## ordered BiI₀.₇₅Br₀.₂₅ (space group #8)
PBE+D3+SOC results
remark: doubtful: it includes the strain energy of another functional's geometry
mixing energy relative to BiI and BiBr in the C2/m structure: 4.880 meV atom⁻¹